{"formula": "4H-SiC", "case": "Mg atom occupying a Si lattice site neighboring a Sc atom occupying a Si lattice site (MgSi–ScSi), polytype: 4H, defect charge: 0, total spin: 3/2, sites: hexagonal Si and quasi-cubic Si, approx. defect point group: Cs", "xc": "HSE06", "remark": "the ground state is unsure", "total carbon spin population [electrons]": 2.73, "total magnesium spin population [electrons]": 0.13, "total scandium spin population [electrons]": 0.07, "total silicon spin population [electrons]": 0.07}